TaMo3ReS10 in Cm
functional: PET-MAD-S 1.6+D3(BJ) (machine-learned potential)
B0: 55 GPa

CoPt₂Cu in P4/mmm, (110)-oriented surface, 3.8 Å slab
functional: PBEsol+DMFT
max. long-lived d moment (PM state): 1.917 Bohr magnetons
max. d-shell μ_inst: 2.057 Bohr magnetons